First-principles data

With HSE06 ΔSCF on r²SCAN+rVV10 geometries, we obtain for a Hf atom (in C6H17HfN2O; bonded to O and 2 N, and to 3 O of the surface) of the adsorbed product of the step O-Hf(NEtMe)3* + H2O → O-Hf(NEtMe)2(OH)* + HNEtMe (earlier: Hf(NEtMe)4 binds at O-H and loses NEtMe as HNEtMe) on amorphous HfO2 with 6.7 OH per nm² (coverage 0.84 per nm²) (remark: its lab check passed, but had no case like this; one small patch, and a learned potential made the glass; its calibration, in a metal, may not carry over; the product may have lower forms; less sure for a transition metal in a compound) a Hf 4f7/2 binding energy (referenced to the vacuum level of the adsorbate-free surface, calibrated to one measured line) of 19.90 eV.